Calculated properties

crystal & case & theory & remark & free-surface segregation energy from a substitutional site in bulk Cu (negative if bound) (solute at its most stable site on either fracture surface) [eV] \\
\hline
zinc at a Σ = 19 (331)[1$\bar{1}$0] symmetrical tilt boundary in an fcc copper bicrystal & 1 solute atom per 1.11 nm² & r2SCAN & not checked against measurements & -0.30 \\